Calculated properties

Q: What does r²SCAN give for tetragonal GaNi$_6$Ta (P4/mmm)?
A: The ρ is 10.87 g/cm3, the average distance from each atom to its closest neighbor is 2.520 angstrom, the lattice constant a is 3.599 angstrom, the c-axis lattice parameter is 7.108 angstrom and the mean distance d$_{avg}$ of the 12 nearest atoms from the Ta site is 2.545 angstrom.

Task: estimate the r²SCAN result for tetragonal Al$_8$CoGa$_4$PtY$_2$ (I4/mmm).
Answer: ρ 5.460 g/cm3, average distance from each atom to its closest neighbor 2.500 angstrom, lattice constant a 5.851 angstrom, c-axis lattice parameter 16.46 angstrom and mean distance d$_{avg}$ of the 8 nearest atoms from the Co site 2.402 angstrom

Task: estimate the GGA-PBEsol result for tetragonal Mg$_5$ScTi$_4$ (P4/mmm).
Answer: ρ 3.054 g/cm3, average distance from each atom to its closest neighbor 2.942 angstrom, lattice constant a 2.942 angstrom, c-axis lattice parameter 22.49 angstrom and mean distance d$_{avg}$ of the 12 nearest atoms from the Mg site 3.023 angstrom

Task: estimate the rev-vdW-DF2 result for Ac2SiI2 (P-3m1).
Answer: ρ 5.999 g/cm3, average distance from each atom to its closest neighbor 3.271 angstrom, lattice constant a 4.624 angstrom, c-axis lattice parameter 11.00 angstrom and mean distance d$_{avg}$ of the 3 nearest atoms from the I site 3.412 angstrom

Measurements on LaCoO3 (R-3c) find a density of 7280 kg/m³ (298 K, theoretical density from lattice constants).
Task: estimate the r²SCAN result for LaCoO3 (P4/mbm).
Answer: ρ 7.415 g/cm3, average distance from each atom to its closest neighbor 2.036 angstrom, lattice constant a 5.362 angstrom, c-axis lattice parameter 3.829 angstrom and mean distance d$_{avg}$ of the 6 nearest atoms from the Co site 1.912 angstrom

Task: estimate the r²SCAN result for tetragonal GaMnRh$_2$ (I4/mmm).
Answer: ρ 10.02 g/cm3, average distance from each atom to its closest neighbor 2.610 angstrom, lattice constant a 4.262 angstrom, c-axis lattice parameter 6.027 angstrom and mean distance d$_{avg}$ of the 12 nearest atoms from the Mn site 2.745 angstrom

Q: What does r²SCAN give for tetragonal Cd$_4$HfIr$_5$ (P4/mmm) (remark: doubtful)?
A: The ρ is 15.75 g/cm3 and the c-axis lattice parameter is 15.79 angstrom.

Q: What does GGA-PBEsol give for cubic Cd$_3$Tm (Pm$\bar{3}$m)?
A: The ρ is 9.025 g/cm3, the average distance from each atom to its closest neighbor is 3.205 angstrom, the lattice constant a is 4.533 angstrom and the mean distance d$_{avg}$ of the 12 nearest atoms from the Cd site is 3.205 angstrom.

Task: estimate the GGA-PBEsol result for orthorhombic CFN$_2$Nd (Cmcm).
Answer: ρ 5.483 g/cm3, average distance from each atom to its closest neighbor 1.689 angstrom, lattice constant a 3.651 angstrom, b 8.911 angstrom, c-axis lattice parameter 7.568 angstrom and mean distance d$_{avg}$ of the 9 nearest atoms from the Nd site 2.554 angstrom

Task: estimate the GGA-PBEsol result for InAlBi$_{2}$ (Amm2).
Answer: ρ 6.668 g/cm3, average distance from each atom to its closest neighbor 2.795 angstrom, lattice constant a 9.256 angstrom, b 9.243 angstrom and c-axis lattice parameter 13.04 angstrom

Q: What does GGA-PBEsol give for tetragonal MnMo (P4/nmm) (remark: not the ground state)?
A: The ρ is 9.485 g/cm3, the average distance from each atom to its closest neighbor is 2.521 angstrom, the lattice constant a is 3.019 angstrom, the c-axis lattice parameter is 5.795 angstrom and the mean distance d$_{avg}$ of the 14 nearest atoms from the Mo site is 2.774 angstrom.

Task: estimate the GGA-PBEsol result for cubic AuCaGaLa (F$\bar{4}$3m).
Answer: ρ 7.492 g/cm3, average distance from each atom to its closest neighbor 3.177 angstrom, lattice constant a 7.338 angstrom and mean distance d$_{avg}$ of the 8 nearest atoms from the Ga site 3.177 angstrom

Q: What does r²SCAN give for cubic LiRh$_7$ (Fm$\bar{3}$m)?
A: The ρ is 11.23 g/cm3, the average distance from each atom to its closest neighbor is 2.669 angstrom, the lattice constant a is 7.549 angstrom and the mean distance d$_{avg}$ of the 12 nearest atoms from the Li site is 2.669 angstrom.

Task: estimate the r2SCAN+rVV10 result for trigonal C$_6$Ge$_2$Si$_5$Zr$_3$ (P3m1).
Answer: ρ 4.602 g/cm3, average distance from each atom to its closest neighbor 2.012 angstrom, lattice constant a 3.250 angstrom, c-axis lattice parameter 24.91 angstrom and mean first-shell distance ⟨R⟩ for the Zr site 2.118 angstrom

Q: What does rVV10 give for tetragonal S$_3$Sn$_2$Zn (I4/mmm)?
A: The ρ is 4.645 g/cm3, the average distance from each atom to its closest neighbor is 2.488 angstrom, the lattice constant a is 4.115 angstrom, the c-axis lattice parameter is 16.84 angstrom and the mean distance d$_{avg}$ of the 6 nearest atoms from the Zn site is 2.721 angstrom.

Q: What does GGA-PBEsol give for tetragonal AgNa$_2$O$_2$Rb (I4/mmm)?
A: The ρ is 4.169 g/cm3, the average distance from each atom to its closest neighbor is 2.272 angstrom, the lattice constant a is 4.724 angstrom, the c-axis lattice parameter is 9.686 angstrom and the mean distance d$_{avg}$ of the 14 nearest atoms from the Rb site is 3.294 angstrom.

Task: estimate the GGA-PBEsol result for BaNa2HfSe4 (I-42m).
Answer: ρ 4.813 g/cm3, average distance from each atom to its closest neighbor 2.693 angstrom, lattice constant a 7.534 angstrom, c-axis lattice parameter 8.239 angstrom and mean distance d$_{avg}$ of the 5 nearest atoms from the Na site 3.069 angstrom

Q: What does r²SCAN give for monoclinic KNbO$_6$Sc$_2$ (C2/m)?
A: The ρ is 4.189 g/cm3, the average distance from each atom to its closest neighbor is 2.036 angstrom, the lattice constant a is 12.10 angstrom, the b is 5.367 angstrom, the c-axis lattice parameter is 8.120 angstrom and the β (conventional cell) is 107.1 degrees.

Q: What does r²SCAN give for tetragonal BMgN$_3$Sr$_2$ (P4/mmm)?
A: The ρ is 3.766 g/cm3, the average distance from each atom to its closest neighbor is 2.001 angstrom, the lattice constant a is 3.497 angstrom, the c-axis lattice parameter is 9.102 angstrom and the mean distance d$_{avg}$ of the 6 nearest atoms from the Mg site is 2.719 angstrom.

Task: estimate the r²SCAN result for tetragonal Cd$_3$Nb$_4$ (I4/mmm).
Answer: ρ 8.609 g/cm3, average distance from each atom to its closest neighbor 2.849 angstrom, lattice constant a 3.448 angstrom, c-axis lattice parameter 23.00 angstrom and mean distance d$_{avg}$ of the 10 nearest atoms from the Cd site 3.056 angstrom

Task: estimate the GGA-PBEsol result for hexagonal LaPt (P6$_3$/mmc).
Answer: ρ 10.79 g/cm3, average distance from each atom to its closest neighbor 2.914 angstrom, lattice constant a 4.580 angstrom, c-axis lattice parameter 5.660 angstrom and mean distance d$_{avg}$ of the 6 nearest atoms from the La site 2.999 angstrom

Task: estimate the GGA-PBEsol result for monoclinic Cu$_2$Ga$_4$In (C2/m).
Answer: ρ 7.259 g/cm3, average distance from each atom to its closest neighbor 2.548 angstrom, lattice constant a 8.320 angstrom, b 5.184 angstrom, c-axis lattice parameter 5.945 angstrom and β (conventional cell) 111.7 degrees

Task: estimate the r²SCAN result for cubic CoCu$_4$In (F$\bar{4}$3m) (+1.6% (001) biaxial strain) (remark: doubtful: the cells may be in different spin or electronic states, so their differences needn't come from the stated change).
Answer: ρ 8.857 g/cm3, average distance from each atom to its closest neighbor 2.528 angstrom, shortest In–neighbor distance in the first coordination shell 2.808 angstrom, longest In bond length in the first coordination shell 2.965 angstrom and out-of-plane strain ε$_⊥$ for the (001) orientation -1.474 %

Q: What does HSE give for monoclinic InN$_3$SiZn (Cc)?
A: The ρ is 5.859 g/cm3, the average distance from each atom to its closest neighbor is 1.845 angstrom, the lattice constant a is 9.748 angstrom, the b is 5.637 angstrom, the c-axis lattice parameter is 5.164 angstrom and the β (conventional cell) is 90.08 degrees.

Q: What does HSE give for tetragonal BaMgOP$_2$Sr$_2$ (I4mm)?
A: The ρ is 3.856 g/cm3, the average distance from each atom to its closest neighbor is 2.479 angstrom, the lattice constant a is 4.867 angstrom, the c-axis lattice parameter is 15.08 angstrom and the mean first-shell distance ⟨R⟩ for the P site is 3.357 angstrom.

Task: estimate the r²SCAN result for CrNb3C2N2 (P3m1).
Answer: ρ 7.604 g/cm3, average distance from each atom to its closest neighbor 2.164 angstrom, lattice constant a 2.930 angstrom, c-axis lattice parameter 11.24 angstrom and mean distance d$_{avg}$ of the 6 nearest atoms from the Cr site 2.095 angstrom

Q: What does r²SCAN give for rhombohedral Be$_5$Cd$_3$Se$_4$Te$_4$ (R3m)?
A: The ρ is 5.185 g/cm3, the average distance from each atom to its closest neighbor is 2.419 angstrom, the lattice constant a is 4.047 angstrom, the c-axis lattice parameter is 81.87 angstrom and the mean distance d$_{avg}$ of the 4 nearest atoms from the Be site is 2.418 angstrom.

Q: What does GGA-PBEsol give for monoclinic CoFe$_6$Ni$_6$Pt$_2$V (Cm) (remark: doubtful)?
A: The ρ is 10.77 g/cm3, the average distance from each atom to its closest neighbor is 2.484 angstrom, the lattice constant a is 10.14 angstrom, the b is 5.039 angstrom, the c-axis lattice parameter is 8.746 angstrom and the β (conventional cell) is 125.0 degrees.

Q: What does HSE give for trigonal Ge$_2$In$_3$NbO$_{14}$Sr$_3$ (P321)?
A: The ρ is 5.183 g/cm3, the average distance from each atom to its closest neighbor is 1.957 angstrom, the lattice constant a is 8.601 angstrom, the c-axis lattice parameter is 5.349 angstrom and the mean distance d$_{avg}$ of the 4 nearest atoms from the In site is 2.062 angstrom.

Q: What does rev-vdW-DF2 give for NCl (Fm-3m)?
A: The ρ is 3.293 g/cm3, the average distance from each atom to its closest neighbor is 2.319 angstrom, the lattice constant a is 4.638 angstrom and the minimum distance from N to any other atom is 2.319 angstrom.

Task: estimate the r²SCAN result for tetragonal Au$_2$PtSc$_3$ (P4/mmm).
Answer: ρ 10.64 g/cm3, average distance from each atom to its closest neighbor 2.889 angstrom, lattice constant a 3.361 angstrom, c-axis lattice parameter 9.997 angstrom and mean distance d$_{avg}$ of the 8 nearest atoms from the Au site 2.928 angstrom

Task: estimate the r²SCAN result for monoclinic Cu$_2$Ni$_7$ (C2/m).
Answer: ρ 9.272 g/cm3, average distance from each atom to its closest neighbor 2.443 angstrom, lattice constant a 10.51 angstrom, b 3.501 angstrom, c-axis lattice parameter 5.520 angstrom and β (conventional cell) 108.5 degrees